* SrRuZn$_{2}$Ga (P4/mmm): r2SCAN meta-GGA imaginary part of the dielectric constant due to interband transitions at 3 eV 8.3, imaginary part of the dielectric constant due to interband transitions at 5 eV 9.7
* KScSeS (R3m): r2SCAN meta-GGA energy offset between the first and second valence bands 0.00 eV
* lithium tetrafluoroborate (P3$_{1}$21): HSE06 hybrid DFT computed energy gap 10.85 eV
* rhombohedral TlPaS3 (R-3): r²SCAN+rVV10 shear elastic modulus 9.0 GPa, Young's modulus E 24.6 GPa, Poisson's ratio 0.37, ρ$_{calc}$ 5.97 g/cm³, B 23.1 GPa, universal anisotropy index A^U 1.6